DFT results

HCl adsorbed on the bare (111) facet of Rh, coverage 1.01 per nm², intact by rev-vdW-DF2 (remark: at best metastable, as a reacted form is lower in r2SCAN+rVV10) → shortest bond from adsorbate Cl to surface Rh 2.55 Å